Calculated properties

Zn$_2$MgN$_2$ (space group P$\bar{3}$m1), copper interstitial (Cu$_{\mathrm{i}}$) / r2SCAN (remark: may include the filling of a band) / Cu binding energy (one added atom) -3.39 eV
MoIn$_{18}$N$_{20}$ (space group Pmn2$_1$), copper interstitial (Cu$_{\mathrm{i}}$) / r2SCAN (remark: may include the filling of a band) / Cu binding energy (one added atom) 0.39 eV
Sn$_2$HfMg$_2$Se$_8$ (space group P4$_3$), copper interstitial (Cu$_{\mathrm{i}}$) / r²SCAN+rVV10 (remark: may include the filling of a band) / Cu binding energy (one added atom) 0.11 eV
V$_4$CrAl$_4$Ga$_2$SiO$_{24}$ (space group P1), copper interstitial (Cu$_{\mathrm{i}}$) / r2SCAN / Cu binding energy (one added atom) -0.31 eV / effective volume of one added copper atom -2.4 Å³ / difference in total cell magnetic moment (with minus without one interstitial Cu atom) 1 μB
Zr$_2$In$_2$CdS$_8$ (space group Imm2), copper interstitial (Cu$_{\mathrm{i}}$) / r²SCAN+rVV10 (remark: may include the filling of a band) / Cu binding energy (one added atom) 0.06 eV
Li2HgSnTe4 (space group I-42m), interstitial Cu / r²SCAN+rVV10 (remark: with one Li atom pushed out of its site, may include the filling of a band) / Cu binding energy (one added atom) -0.57 eV
Na$_2$PoO$_4$ (space group Pbcn), copper interstitial (Cu$_{\mathrm{i}}$) / r2SCAN / Cu binding energy (one added atom) 0.93 eV / effective volume of one added copper atom 2.0 Å³ / difference in total cell magnetic moment (with minus without one interstitial Cu atom) 1 μB
WGa$_2$Zn$_3$Li$_6$S$_{12}$ (space group P222), copper interstitial (Cu$_{\mathrm{i}}$) / r2SCAN (remark: may include the filling of a band) / Cu binding energy (one added atom) -0.08 eV
Nb$_5$Bi$_2$Na$_7$O$_{21}$ (space group R$\bar{3}$), copper interstitial (Cu$_{\mathrm{i}}$) / r2SCAN / Cu binding energy (one added atom) -0.80 eV / effective volume of one added copper atom 15.8 Å³ / difference in total cell magnetic moment (with minus without one interstitial Cu atom) 1 μB
WIn$_2$N$_4$ (space group R$\bar{3}$), copper interstitial (Cu$_{\mathrm{i}}$) / r2SCAN (remark: may include the filling of a band) / Cu binding energy (one added atom) -2.12 eV
TiZr$_2$Cr$_2$O$_{12}$ (space group Pbcn), copper interstitial (Cu$_{\mathrm{i}}$) / r2SCAN / Cu binding energy (one added atom) 0.00 eV / effective volume of one added copper atom -2.7 Å³ / difference in total cell magnetic moment (with minus without one interstitial Cu atom) 1 μB
Li3Zn4NbS8 (space group P-4), interstitial Cu / r2SCAN / Cu binding energy (one added atom) -0.51 eV / effective volume of one added copper atom 9.6 Å³ / difference in total cell magnetic moment (with minus without one interstitial Cu atom) 1 μB
Mo$_2$Nb$_2$O$_{11}$ (space group P$\bar{1}$), copper interstitial (Cu$_{\mathrm{i}}$) / r2SCAN (remark: may include the filling of a band) / Cu binding energy (one added atom) -1.02 eV
WIn$_{18}$N$_{20}$ (space group P2$_1$/m), copper interstitial (Cu$_{\mathrm{i}}$) / r2SCAN (remark: may include the filling of a band) / Cu binding energy (one added atom) 0.28 eV
TiCd$_{30}$Se$_{32}$ (space group P$\bar{4}$3m), copper interstitial (Cu$_{\mathrm{i}}$) / r²SCAN+rVV10 (remark: may include the filling of a band) / Cu binding energy (one added atom) 0.64 eV
NbZn$_4$Li$_3$Se$_4$S$_4$ (space group P$\bar{4}$), copper interstitial (Cu$_{\mathrm{i}}$) / r2SCAN (remark: with one Li atom pushed out of its site, may include the filling of a band) / Cu binding energy (one added atom) -0.37 eV
Pb$_3$Ca$_2$O$_8$ (space group C2/m), copper interstitial (Cu$_{\mathrm{i}}$) / r2SCAN (remark: may include the filling of a band) / Cu binding energy (one added atom) -0.86 eV
Cr$_3$Al$_2$O$_{12}$ (space group R$\bar{3}$), copper interstitial (Cu$_{\mathrm{i}}$) / r2SCAN / Cu binding energy (one added atom) -0.16 eV / effective volume of one added copper atom -0.2 Å³ / difference in total cell magnetic moment (with minus without one interstitial Cu atom) 1 μB
Cr$_3$Gd$_2$O$_{12}$ (space group Fddd), copper interstitial (Cu$_{\mathrm{i}}$) / r2SCAN (remark: may include the filling of a band) / Cu binding energy (one added atom) 0.16 eV
ZrHfInLiS$_6$ (space group C2/c), copper interstitial (Cu$_{\mathrm{i}}$) / r²SCAN+rVV10 (remark: may include the filling of a band) / Cu binding energy (one added atom) 0.06 eV
ordered W$_{0.5}$Mo$_{0.5}$O$_3$ (space group P2$_1$), copper interstitial (Cu$_{\mathrm{i}}$) / r2SCAN (remark: may include the filling of a band) / Cu binding energy (one added atom) -0.34 eV
MgS (space group P4/m), copper interstitial (Cu$_{\mathrm{i}}$) / r2SCAN / Cu binding energy (one added atom) -0.34 eV / effective volume of one added copper atom -12.2 Å³ / difference in total cell magnetic moment (with minus without one interstitial Cu atom) 1 μB
BaGeO3 (space group P212121), interstitial Cu / r2SCAN (remark: may include the filling of a band) / Cu binding energy (one added atom) -3.69 eV